formula  system  functional  remark  result
single Hf atom on Se-deficient freestanding monolayer GaSe, one Se atom removed from the top surface  -  RPBE on r2SCAN+rVV10 geometries  not checked against measurements; a trap on the path costs more to leave; from below, a trap on the path costs more to leave; the highest hop lies on one face, not in the crossing; assumes that the spin changes freely; leaving the opening costs more  barrier to pass through the sheet from where it lands (from above) 2.16 eV; barrier to pass through the sheet from where it lands (from below) 0.17 eV
one F atom on defective freestanding ML h-BN (single V_N)  inequivalent top and bottom sides of the relaxed defect, top assigned to one of them by convention  HSE06-D3(BJ) on r2SCAN+rVV10 geometries  r2SCAN+rVV10 missed the one such barrier measured; only between two bound sites, not for getting free; leaving the opening costs more; partly strain, at r2SCAN+rVV10's lattice constant  barrier to pass through the sheet from where it lands (from above) 3.62 eV; barrier to pass through the sheet from where it lands (from below) 3.62 eV
single Re atom on freestanding monolayer 1H-MoSe2 with an O_Se substitutional defect in the upper face  -  rev-vdW-DF2 on r2SCAN+rVV10 geometries  not checked against measurements; a trap on the path costs more to leave; leaving the opening costs more  barrier to pass through the sheet from where it lands (from above) 0.21 eV; barrier to pass through the sheet from where it lands (from below) 1.65 eV
one Cs adatom on free-standing monolayer h-BN with a four-atom hole (one N and its three neighbours) whose 6 rim atoms each carry one H  -  RPBE on r2SCAN+rVV10 geometries  not checked against measurements  barrier to pass through the sheet from where it lands 2.73 eV
single Cl atom, free-standing graphene, 21.8° tilt grain boundary of 5- and 7-rings  -  r2SCAN+rVV10  r2SCAN+rVV10 missed the one such barrier measured; bonds of the sheet break open; a lower site may be missing; the atom probably desorbs more easily than it passes  barrier to pass through the sheet from where it lands 8.60 eV
Sc/1T-PtS2 monolayer with one upper-face S monovacancy (one Sc atom, no substrate)  -  r2SCAN+rVV10  not checked against measurements; from below, a trap on the path costs more to leave  barrier to pass through the sheet from where it lands (from above) 1.66 eV; barrier to pass through the sheet from where it lands (from below) 1.14 eV
single Ca atom on unsupported graphene with a six-carbon hole (one ring) functionalized with F, one per rim atom on all 6 rim atoms  -  HSE06+rVV10 on r2SCAN+rVV10 geometries  not checked against measurements; a trap on the path costs more to leave; leaving the opening costs more  barrier to pass through the sheet from where it lands 0.01 eV
one Zr atom on free-standing monolayer 1T-PtS2 with one S vacancy in the upper face  -  RPBE on r2SCAN+rVV10 geometries  not checked against measurements; a trap on the path costs more to leave; from below, a trap on the path costs more to leave; assumes that the spin changes freely  barrier to pass through the sheet from where it lands (from above) 2.37 eV; barrier to pass through the sheet from where it lands (from below) 0.19 eV
V single atom on defective free-standing 1H-MoSe2 monolayer with one missing Mo atom  -  r2SCAN+rVV10  not checked against measurements; a trap on the path costs more to leave; leaving the opening costs more  barrier to pass through the sheet from where it lands 0.04 eV